| compound | symmetry | system | method | remark | result |
|---|---|---|---|---|---|
| YMoB4 | Pbam | self-trapped hole | r2SCAN | no self-trapped carrier was found | E<sub>ST</sub> 0.00 eV |
| LaPtGa<sub>2</sub>Al<sub>4</sub>(100) slab | P4/mmm | top layer LaPtAl<sub>2</sub>, then Ga<sub>2</sub>Al<sub>2</sub> and, on the other side, top layer Ga<sub>2</sub>Al<sub>2</sub>, then LaPtAl<sub>2</sub> | r2SCAN | - | mean surface excess energy per unit area 1.34 J/m2; mean tensile surface stress averaged over in-plane directions 1.8 N/m |
| bixbyite diindium trioxide | - | migration of the nickel interstitial, doubly positive, unpaired electrons: 2 | RPA+ on r2SCAN's orbitals | this method missed its lab check | migration energy for three-dimensional diffusion 1.23 eV |
| zinc-blende AlP | F-43m | Ti on Al's site | r2SCAN with HSE06 band edges | - | emission FWHM at 300 K for hole capture in charge state 0 0.26 eV |
| h-BN | P63/mmc | Be on B's site next to Mg on B's site | HSE06 | the host may rearrange around Be_B–Mg_B(+1) | total magnetisation (charge state +1) 1 Bohr magnetons |
| monoclinic gallium sesquioxide | - | (C<sub>O</sub>–S<sub>O</sub>) defect complex | PBE0 | C_O–S_O(+4) may not be converged; the host may rearrange around C_O–S_O(+4) | (4+/2+) level relative to the valence band maximum 2.05 eV |
| SrGa<sub>2</sub>Ge<sub>2</sub>O<sub>8</sub> | P2<sub>1</sub>/c | Mg<sub>Ga</sub> center, 4e (0.43, 0.08, 0.73) | r2SCAN with HSE06 band edges | - | spectral width of the emission at T = 300 K (e⁻ capture, initial q = 0) 0.72 eV |
| smithsonite (ZnCO3) | R-3c | F on O's site | HSE06 | - | (+/0) level relative to the valence band maximum 4.21 eV; (+/0) level's depth below the conduction band minimum 1.62 eV; (0/-) level relative to the valence band maximum 4.24 eV; (0/-) level's depth below the conduction band minimum 1.58 eV |